Crystal & Theory & Specific interfacial energy [J/m²] \\
\hline
Zr3In/c-BN(110) interface & r2SCAN & 2.02 \\
YIr/6H-SiC(000-1) interface & r2SCAN & 1.21 \\
LuB2 on Cd2SeTe(110) & r2SCAN & 0.43 \\
Ti3SiC2 on GaN(10-10) & r2SCAN & -0.54 \\
WIr3/gallium nitride (000-1) interface & r2SCAN & 1.66 \\
Ni4B3/gallium nitride (10-10) interface & r2SCAN & 1.72 \\
Hf2Ga3/SiGe(001) interface & r2SCAN & 0.82 \\
NbCr2/cadmium sulfide (000-1) interface & r2SCAN & 0.20 \\
niobium trialuminide/zinc telluride (110) interface & r2SCAN & 1.41 \\
Y3Ge5/4H-SiC(000-1) interface & r2SCAN & 1.55 \\
VNi2Ga on 4H-SiC(000-1) & r2SCAN & 1.58 \\
V3Pd/silicon(001) interface & r2SCAN & 0.44 \\
silver/indium arsenide (110) interface & r2SCAN & 0.70 \\
ErH2 on Ge(110) & r2SCAN & 0.50 \\
hafnium carbide/gallium nitride (0001) interface & r2SCAN & -1.32 \\
VNi2/AlGaN2(0001) interface & r2SCAN & 1.86 \\